At the r2SCAN level, K4Nb12O19 (I4/mmm, tetragonal) shows a formation energy per atom of -2.5 eV per atom.

At the r2SCAN+rVV10 level, HgIn4Te7 (C2) shows a formation energy per atom of -0.4 eV per atom.

At the r2SCAN+rVV10 level, Ca2Mg2Zn4As2Te3Se2 (R3m) shows a formation energy per atom of -0.9 eV per atom.

According to r2SCAN, Ba3Mo2O9 (R-3c, rhombohedral) has a formation energy per atom of -2.8 eV per atom.

According to r2SCAN+rVV10, Bi31MoAs16S32 (Pm, monoclinic) has a formation energy per atom of -0.3 eV per atom.

At the r2SCAN+rVV10 level, NaIr4GaAl2Ge (P4/nmm, tetragonal) shows a formation energy per atom of -0.6 eV per atom.

According to r2SCAN, NaZr6Ni3As7 (P-6m2, hexagonal) has a formation energy per atom of -1.1 eV per atom.

According to r2SCAN, GeVO4 (Cmmm, orthorhombic) has a formation energy per atom of -2.2 eV per atom.